Formula, Space group, System, Method, Remark, Result
hydroxylated monoclinic HfO2(-111) slab carrying 2.3 bridging and 2.3 terminal OH groups per square nanometer, -, "band of the antisymmetric Hf-O stretch of O bonded to three Hf (mixed with the skeletal bend at Hf bonded to seven O; one mode per cell) at the reacting site after the step O-H* + HfI4 → O-HfI3* + HI, cell area 1.3 nm²", DFT (PBEsol), such values missed their lab check in r2SCAN+rVV10; the product may have lower forms, harmonic vibrational wavenumber ν̃ 656 cm^-1
β-Si3N4(0001) covered with NH2 (6.0 nm⁻²) and NH (6.0 nm⁻²), -, "gain peak (mostly the bend of NH bonded to Hf and Si) in the infrared difference spectrum (after less before, reacting groups only, field normal to the surface, 20 cm-1 line width) of the step N-H* + HfCp(NMe2)3 → N-Hf(C5H5)(NMe2)2* + HNMe2, cell area 1.5 nm²", r2SCAN+rVV10, such values missed their lab check in r2SCAN+rVV10; the product may have lower forms, harmonic vibrational wavenumber ν̃ 1121 cm^-1
α-cristobalite SiO2(101) with 4.9 single silanols per nm², -, "band of the Si-O stretch of O bonded to two Si (mixed with the O-Si stretch of SiH3 bonded to O; one mode per cell) at the reacting site before the step O-SiH3* + H2O → O-SiH2(OH)* + H2 (earlier: SiH3(NiPr2) binds at O-H and loses NiPr2 as HNiPr2), 1.6 nm² cell", DFT (PBEsol), such values missed their lab check in r2SCAN+rVV10, harmonic vibrational wavenumber ν̃ 1142 cm^-1
Si-I, -, "Pt–C complex (Pt_Si–C_i), charge +1, Cs symmetry, local vibrational mode: the 2nd highest of 2", PBEsol at r2SCAN's lattice, -, "ω_harm (64-site cell, 1 k-point) 676 cm^-1"
H-passivated Ge(100)-2×1 surface made up of H–Ge–Ge–H dimers, -, "band of the scissor of CH2 bonded to C and N (mixed with the antisymmetric deformation of CH3 bonded to C; 3 modes per cell) at the reacting site after the step Ge-H* + Hf(NEtMe)4 → Ge-Hf(NEtMe)3* + HNEtMe, cell area 1.3 nm²", rev-vdW-DF2, the product may have lower forms, harmonic band position averaged over modes with intensities as weights 1442 cm^-1
wurtzite GaN, P63mc, "B–Mg complex (B_Ga–Mg_Ga), charge -1, C1 symmetry, local vibrational mode: the 7th highest of 8, in a phonon gap", DFT (r2SCAN), "its lab check passed, but had no case like this", ω_harm 461 cm^-1; harmonic local-mode frequency with boron-10 substituted for the defect's boron-11 atom 466 cm^-1
bare Ru(0001), -, "band of the antisymmetric Ru-O stretch of O bonded to C and three Ru (mixed with the skeletal bend at Ru bonded to O and 9 Ru; 2 modes per cell) at the reacting site before the step OMe* + H* → MeOH (earlier: MeOH dissociates at a bond to H), 1.0 nm² cell", DFT (PBEsol), such values missed their lab check in r2SCAN+rVV10, harmonic band position averaged over modes with intensities as weights 333 cm^-1
4H-SiC, P63mc, "P on C's site next to interstitial H, 4H polytype, charge 0, Cs symmetry, local vibrational mode: the 3rd highest of 3", PBEsol at r2SCAN's lattice, -, ω_harm 1276 cm^-1
hydroxylated α-Al2O3(0001) with a bridging OH density of 15.3 nm⁻², -, "band of the O-Si stretch of SiH2 bonded to Cl and O (one mode per cell) at the reacting site after the step O-H* + SiH2Cl2 → O-SiH2Cl* + HCl, cell area 1.4 nm²", rev-vdW-DF2, such values missed their lab check in r2SCAN+rVV10; the product may have lower forms, harmonic vibrational wavenumber ν̃ 928 cm^-1
AlN(10-10) with 1 ML NH2 atop surface Al and 1 ML H atop surface N (one per site), -, "band of the C-H stretch of CH3 bonded to N (the 2nd highest in wavenumber of 3 such; 2 modes per cell) at the reacting site after the step N-H* + Hf(NEtMe)4 → N-Hf(NEtMe)3* + HNEtMe, cell area 0.9 nm²", r2SCAN+rVV10, noisy force constants; the product may have lower forms, harmonic band position averaged over modes with intensities as weights 2963 cm^-1; ν_anh (Morse estimate) 2833 cm^-1; harmonic frequency with H replaced by D 2183 cm^-1
pristine Mo(110), -, "band of the twist of NH2 bonded to two Mo (one mode per cell) at the reacting site after the step NH3 → NH2* + H* (NH3 dissociates at a bond to H), cell area 1.1 nm²", DFT (PBEsol), such values missed their lab check in r2SCAN+rVV10; the product may have lower forms, harmonic vibrational wavenumber ν̃ 632 cm^-1